Simulation summary

Q: What does ωB97X-D3(BJ) give for the reactant complex of the gas-phase ligand exchange WH(O)F3 + BH3 → WH2(O)F2 + BH2F (singlet)?
A: The H-B Mayer bond order (additional bond between the two reactants) is 0.65 and the total Hirshfeld charge on the first reactant's atoms is 0.05 e.